DD-RSH-CAM predicts that F vacancy in K2AlF5·H2O (space group Cmcm) (site 8e at 0.2 0 0) has a (+1/0) level relative to the valence band maximum of 9.47 eV, a (+1/0) level's depth below the conduction band minimum of 3.06 eV, a (0/-1) level relative to the valence band maximum of 10.38 eV and a (0/-1) level's depth below the conduction band minimum of 2.15 eV.

r2SCAN with HSE06 band edges gives a zinc-site vacancy in MgZn4Se5 (space group P3m1) (Wyck. 1b, frac. coords. 1/3 2/3 0.7) a (-1/-2) level relative to the valence band maximum of 1.17 eV and a (-1/-2) level's depth below the conduction band minimum of 1.34 eV.

hybrid DFT (HSE06) predicts that interstitial H in Al4SiC4 (space group P63mc) has a (+1/-1) level relative to the valence band maximum of 1.22 eV and a (+1/-1) level's depth below the conduction band minimum of 0.72 eV.

r2SCAN with HSE06 band edges predicts that a tin atom occupying a bismuth lattice site in NdBi2O4Br (space group P4/mmm) (remark: 4f levels left out) has a (+1/0) level relative to the valence band maximum of 1.26 eV, a (+1/0) level's depth below the conduction band minimum of 0.88 eV, a (0/-1) level relative to the valence band maximum of 1.61 eV and a (0/-1) level's depth below the conduction band minimum of 0.53 eV.

DFT (r2SCAN) gives a magnesium atom occupying a silicon lattice site in α-quartz silica (space group P3_221) (remark: the host may rearrange around Mg_Si(+1); a lower state of Mg_Si(+1) may be missing; the host may rearrange around Mg_Si(0)) a (+1/0) level relative to the valence band maximum of 0.16 eV.

r2SCAN+rVV10 with HSE06 band edges gives a selenium-site vacancy in Hg4BeSe5 (space group I-4) (2c position, (x, y, z) = (0, 0.5, 0.25)) (remark: further charges may be stable) a (+2/0) level relative to the valence band maximum of 0.45 eV and a (+2/0) level's depth below the conduction band minimum of 0.17 eV.

DFT (r2SCAN) gives a defect pair of an oxygen-site vacancy and a sulfur atom occupying an oxygen lattice site in beta-gallium oxide (space group C2/m) a (+4/+2) level relative to the valence band maximum of 0.21 eV and a (+2/0) level relative to the valence band maximum of 2.05 eV.

r2SCAN with HSE06 band edges gives lanthanum on the tantalum site in Ba2LaTaO6 (space group P2_1/c) (remark: further charges may be stable) a (0/-1) level relative to the valence band maximum of 1.35 eV, a (0/-1) level's depth below the conduction band minimum of 3.74 eV, a (-1/-2) level relative to the valence band maximum of 1.36 eV and a (-1/-2) level's depth below the conduction band minimum of 3.73 eV.

r2SCAN with HSE06 band edges gives a fluorine atom occupying an oxygen lattice site in 2H-copper scandium oxide (space group P6_3/mmc) (remark: further charges may be stable) a (+1/-1) level relative to the valence band maximum of 2.51 eV and a (+1/-1) level's depth below the conduction band minimum of 1.16 eV.

r2SCAN+rVV10 with HSE06 band edges gives a gallium-site vacancy in Cu2Ga2Te3S (space group C2) (remark: further charges may be stable) a (0/-1) level relative to the valence band maximum of 0.04 eV, a (0/-1) level's depth below the conduction band minimum of 1.44 eV, a (-1/-2) level relative to the valence band maximum of 0.36 eV, a (-1/-2) level's depth below the conduction band minimum of 1.12 eV, a (-2/-3) level relative to the valence band maximum of 0.67 eV and a (-2/-3) level's depth below the conduction band minimum of 0.81 eV.

r2SCAN with HSE06 band edges predicts that hydrogen at an interstitial site in orthorhombic perovskite LaTmO3 (remark: further charges may be stable; 4f levels left out) has a (+1/-1) level relative to the valence band maximum of 3.72 eV and a (+1/-1) level's depth below the conduction band minimum of 2.73 eV.

DD-RSH-CAM predicts that a tungsten atom occupying a niobium lattice site in monoclinic wolframite scandium niobate has a (+1/0) level relative to the valence band maximum of 4.42 eV, a (+1/0) level's depth below the conduction band minimum of 1.89 eV, a (-2/-3) level relative to the valence band maximum of 5.70 eV and a (-2/-3) level's depth below the conduction band minimum of 0.61 eV.

r2SCAN+rVV10 with HSE06 band edges gives a tin atom occupying an arsenic lattice site in Rb2AgAs3Se6 (space group P2_1/c) (crystallographic site 4e, x/a = 0.34, y/b = 0.54, z/c = 0.37) a (0/-1) level relative to the valence band maximum of 0.75 eV and a (0/-1) level's depth below the conduction band minimum of 1.39 eV.

hybrid DFT (HSE06) gives potassium on the holmium site in CsK2Ho(PO4)2 (space group P-3m1) (remark: further charges may be stable; 4f levels left out) a (-1/-2) level relative to the valence band maximum of 1.42 eV and a (-1/-2) level's depth below the conduction band minimum of 5.38 eV.

hybrid DFT (HSE06) predicts that a scandium interstitial in Sc2(CN2)3 (scandium carbodiimide) (space group R-3c) has a (+3/+2) level relative to the valence band maximum of 2.85 eV, a (+3/+2) level's depth below the conduction band minimum of 1.81 eV, a (+2/+1) level relative to the valence band maximum of 2.93 eV, a (+2/+1) level's depth below the conduction band minimum of 1.74 eV, a (+1/-1) level relative to the valence band maximum of 3.91 eV and a (+1/-1) level's depth below the conduction band minimum of 0.76 eV.

hybrid DFT (HSE06) predicts that a hafnium atom occupying a tantalum lattice site in LiTaF6 (lithium hexafluorotantalate) (space group R-3) (remark: further charges may be stable) has a (0/-1) level relative to the valence band maximum of 1.94 eV and a (0/-1) level's depth below the conduction band minimum of 6.68 eV.